DFT results

Formula & Space group & Case & Theory & Remark & Calculated band gap [eV] & experimental value \\
\hline
CsGaBiH & P3m1 & - & HISS & - & 0.58 & - \\
Rh3In4 & R-3m & (10-11) surface, 11.5 Å film & optB88-vdW & - & 0.00 & - \\
Sn3Si6C & Imm2 & - & optB88-vdW & - & 0.00 & - \\
BiCaO2Br & No. 11 & - & hybrid DFT (HSE06) & - & 4.29 & - \\
IrTaTi2 & - & thin (110)-oriented layer, about 9 Å thick, with rhodium in place of the outermost iridium & BLYP & - & 0.00 & - \\
SnRa2 & No. 225 & - & HSEsol & - & 0.15 & - \\
HfGeTe & - & (100) film, about 10 Å thick, with Pb for the outermost Ge & hybrid DFT (HSE06) & - & 0.00 & - \\
Bi2Sb4SeTe8 & No. 8 & two-dimensional crystal, 1-layer slab & HSE06+D3 & - & 1.14 & - \\
Zr2CoNiBi2 & P-4m2 & - & vdW-DF3-opt2 & - & 0.00 & - \\
Ga2Ca4N & No. 141 & - & HISS & - & 0.00 & - \\
AlGaAu2Ba & No. 129 & (100)-oriented surface, t_film = 6.9 Å & hybrid DFT (HSE06) & - & 0.00 & - \\
AlFe3 & No. 194 & (10-10)-oriented surface, t_film = 8.8 Å & DFT-PBEsol & - & 0.00 & bulk AlFe3 (Fm-3m): band gap 0 eV (metallic, no gap) \\
YNi2Ge & P63/mmc & - & HSEsol & - & 0.00 & - \\
GaZn2Y & - & thin (10-10)-oriented layer, thickness ≈ 7 Å, indices referred to the ordered cell, La substituted for the outermost Y & hybrid DFT (HSE06) & - & 0.00 & - \\
Ga2Al2Te5Se & P1 & - & sX-LDA & - & 1.15 & - \\
Sn2Sr5 & - & thin (001)-oriented layer, about 8 Å thick, with indium in place of the outermost tin & hybrid DFT (HSE06) & - & 0.00 & - \\
PdNa2Se2 & No. 36 & (100)-oriented surface, t_film = 7.4 Å & hybrid DFT (HSE06) & - & 1.03 & - \\
Zr4N5 & No. 12 & - & DFT-PBEsol & - & 0.00 & - \\
Sr4HgPb2 & R-3m & (11-20) surface, 8.5 Å film & rev-vdW-DF2 & doubtful: the gap is so narrow that the bands may be crossed or inverted & 0.02 & - \\
Cu3Ag2 & No. 129 & (100)-oriented surface, t_film = 11.5 Å & hybrid DFT (HSE06) & - & 0.00 & - \\
hexagonal CsVCl3 & P63/mmc & - & hybrid DFT (HSE06) & not the ground state & 3.26 & - \\
GaCr2C & No. 166 & (11-20)-oriented surface, t_film = 8.5 Å & HSE12 & - & 0.00 & bulk GaCr2C (Cr2AlC type, P63/mmc): band gap 0 eV (a metal, no gap) \\
CuBaAs & No. 198 & (001)-oriented surface, t_film = 13.2 Å & hybrid DFT (HSE06) & - & 1.32 & - \\
FeCo6Pd & P3m1 & (11-20) surface, 6.3 Å film & DFT-PBEsol & - & 0.00 & - \\